We ran HSE on the Na_Zn–Na_Zn pair in ZnO (in its lowest form at each charge) (remark: the pair may not be bound; not checked against measurements) and found that its (-/2-) level relative to the valence band maximum is 1.09 eV, its shift per unit pressure of the (-1/-2) defect level measured from the valence band edge, E_T − E_V is -9 meV/GPa and its pressure coefficient of the (-1/-2) transition level relative to the conduction band, as depth below the CBM is 25 meV/GPa. When an As_Al center in corundum (Al2O3) (net spin 1 μB at charge -1 and 0 μB at charge -2) is calculated with r²SCAN (remark: this method missed its lab check), the (-/2-) level relative to the valence band maximum is 5.65 eV and the (-/2-) level's depth below the conduction band minimum is 1.50 eV. We ran HSE on the Pt_Si–C_i pair in Si (net spin 1 μB at charge +1 and 0 μB at charge 0, in a metastable form at charge +1) (remark: the same atoms are lower as another defect; the spin is unsure) and found that its (+/0) level relative to the valence band maximum is 0.12 eV and its (+/0) level's depth below the conduction band minimum is 1.02 eV. When the F_O–N_O pair in bixbyite Sc2O3 (in its lowest form at each charge) is calculated with DD-r2SCAN (remark: not checked against measurements), the (0/-) level relative to the valence band maximum is 6.20 eV, the shift per unit pressure of the (0/-1) defect level measured from the valence band edge, E_T − E_V is 21 meV/GPa and the pressure coefficient of the (0/-1) transition level relative to the conduction band, as depth below the CBM is -12 meV/GPa. When the Ga_Si–O_i pair in 4H-SiC (in its lowest form at each charge) is calculated with DD-r2SCAN (remark: not checked against measurements), the (+/0) level relative to the valence band maximum is 0.52 eV, the shift per unit pressure of the (+1/0) defect level measured from the valence band edge, E_T − E_V is 3 meV/GPa and the pressure coefficient of the (+1/0) transition level relative to the conduction band, as depth below the CBM is 0 meV/GPa. When N adsorbed on free-standing single-layer GaS is calculated with rev-vdW-DF2 (remark: the same atoms are lower as another defect; such values missed their lab check), the (+/0) level relative to the valence band maximum is -0.04 eV, the (+/0) level's depth below the conduction band minimum is 2.47 eV, the position of the +1/0 defect transition level relative to E_vac is -6.49 eV, the (0/-) level relative to the valence band maximum is 1.56 eV, the (0/-) level's depth below the conduction band minimum is 0.87 eV and the position of the 0/-1 defect transition level relative to E_vac is -4.89 eV. When Sc on Si's site in Si2N2O [Cmc21] (net spin 2 μB at charge +1 and 1 μB at charge 0) is calculated with DD-r2SCAN, the (+/0) level relative to the valence band maximum is 0.92 eV and the (+/0) level's depth below the conduction band minimum is 7.13 eV. When Te on P's site next to a vacancy of Ga in zinc-blende GaP [F-43m] (in its lowest form at each charge) is calculated with DD-r2SCAN (remark: not checked against measurements), the (-/2-) level relative to the valence band maximum is 0.90 eV, the shift per unit pressure of the (-1/-2) defect level measured from the valence band edge, E_T − E_V is -12 meV/GPa and the pressure coefficient of the (-1/-2) transition level relative to the conduction band, as depth below the CBM is -6 meV/GPa. We ran DD-r2SCAN on the W_Hf–V_O pair in monoclinic HfO2 [P21/c] (on the O site with 3 Hf neighbours at a mean 2.08 Å, net spin 1 μB at charge +3 and 2 μB at charge +2) (remark: the spin is unsure; the pair isn't bound at some charges) and found that its (3+/2+) level relative to the valence band maximum is 3.22 eV and its (3+/2+) level's depth below the conduction band minimum is 3.36 eV. When the Si_Al–V_Al pair in AlN (net spin 3 μB at charge +1 and 2 μB at charge 0) is calculated with HISS (remark: the spin is unsure; this method missed its lab check), the (+/0) level relative to the valence band maximum is 1.86 eV and the (+/0) level's depth below the conduction band minimum is 4.75 eV. We ran DD-RSH-CAM on a Bi_Be center in wurtzite BeO [P63mc] (remark: spin-orbit coupling matters here, and is left out; the host's gap may be too wide) and found that its (3+/2+) level relative to the valence band maximum is 2.67 eV, its (3+/2+) level's depth below the conduction band minimum is 8.99 eV, its (2+/+) level relative to the valence band maximum is 3.39 eV, its (2+/+) level's depth below the conduction band minimum is 8.27 eV, its (+/0) level relative to the valence band maximum is 7.60 eV and its (+/0) level's depth below the conduction band minimum is 4.07 eV. We ran DD-r2SCAN on Co on Ga's site in beta-Ga2O3 [C2/m] (on the Ga site with 6 O neighbours at a mean 2.00 Å, net spin 0 μB at charge 0 and 1 μB at charge -1, in a metastable form at charge -1) (remark: the spin is unsure; a lower electronic state was found) and found that its (0/-) level relative to the valence band maximum is 3.57 eV and its (0/-) level's depth below the conduction band minimum is 1.97 eV.